{"compound": "rhombohedral CoRu3Si10Ti", "space_group": "#160", "method": "PET-OMat-S (machine-learned potential)", "remark": "without LO-TO splitting", "top zone-centre optical mode [1/cm]": 379}